thermal ALD of CuAl2 on Al/Cu-terminated θ-CuAl2(101) from [Cu(Me-amd)]2, then AlCl3, then H2, doses: 10 Pa for 2 s then 100 Pa for 10 s then 100 Pa for 10 s, with 5 s purges, Me-amd: N,N'-dimethylacetamidinate
functional: a mean-field microkinetic model on r²SCAN+rVV10//rev-vdW-DF2 (worse than guessing on published processes)
remark: this model missed its lab check; growth from the precursor alone may be false; the precursor already loosens a ligand as it lands; the model has no sink for the precursor's carbon, so any that stays limits growth; saturation is unsure, as dense layers rebuild the surface; no growth of CuAl2, with solid AlN favoured; that may be false, as this functional puts deposition too far uphill
net Al loading per cycle at T = 400 °C: 0.00 atoms/nm²
net Cu loading per cycle at T = 400 °C: 0.11 atoms/nm²